Simulation summary

tungsten semicarbide in P-31m, interstitial O (O_{i}), ground-state configuration, O adjacent to 4 W and 3 C | r²SCAN | O vibrational energy ħω (lowest of three modes, frozen host lattice): 52 meV | intermediate ħω of the three localized O modes in a rigid host lattice: 55 meV | highest vibrational mode energy ħω of O (host atoms fixed): 97 meV